Simulation summary

At the DFT-r2SCAN level, the (100) face of NaCuHfSe₃ (space group Pnma, no. 62) shows a surface energy σ of 0.26 J m⁻². At the r²SCAN+rVV10 level, KTe₂F₉ (space group P-1, no. 2) shows a B_0 of 25 GPa. At the DFT-r2SCAN level, the (111) face of YMnB (space group Cmcm, no. 63) shows a workfunction of 2.72 eV. At the r²SCAN+rVV10 level, LiNbO3-type PbZnO₃ shows a crystallographic density D_x of 8.81 g/cm3, an energy above the convex hull of competing phases of 1 meV atom⁻¹ and an atomization energy per atom of 3.95 eV atom⁻¹. At the DFT-PBEsol level, TiZn₄ (space group Imma, no. 74) shows a crystallographic density D_x of 7.18 g/cm3, an energy above the convex hull of competing phases of 16 meV atom⁻¹ and a density of states at the Fermi level of 0.57 per eV per atom. According to DFT-r2SCAN, the (11-22) face of Sc₅Sn₃ (space group P6₃/mcm, no. 193) has a surface energy σ of 1.25 J m⁻². According to DD-RSH-CAM with spin-orbit coupling, chalcopyrite magnesium germanium arsenide has a computed E_g of 1.69 eV. At the r²SCAN+rVV10 level, RuAs3O7 (space group Cmcm) shows an E_f of -1.09 eV atom⁻¹. At the DFT-r2SCAN level, Ti₂FeRu₂Rh₃B₂ (space group Pbam, no. 55) shows an atomic volume of 12.5 A^3/atom. According to r²SCAN+rVV10, Nb₅Mo (space group P4/mmm, no. 123) has an E_f of -0.04 eV atom⁻¹. At the HSEsol level, Mg₁₅PbSn₁₆As₁₆P₁₆ (space group C2, no. 5) shows an atomic volume of 25.9 A^3/atom. At the r²SCAN+rVV10 level, TaTe4 (space group P4/mcc) shows an E_f of -0.28 eV atom⁻¹.